First-principles data

## Si(100)-(2×1), with one NH2 and one H on each dimer, and every NH2 on the same side of the row, recoil ejection of H from the surface, PKA: outermost H with 1 H–N bond to the surface, E_PKA = 5.447 eV, direction: outward normal, cell: 1.18 nm², temperature: 0 K, one trajectory
r2SCAN molecular dynamics results
PE gain (t = 1.76 fs): 1.63 eV
PE gain (t = 4.1 fs): 3.70 eV
PE gain (t = 8.45 fs): 4.61 eV
PE gain (t = 14.72 fs): 4.67 eV
PE gain (t = 21.06 fs): 4.63 eV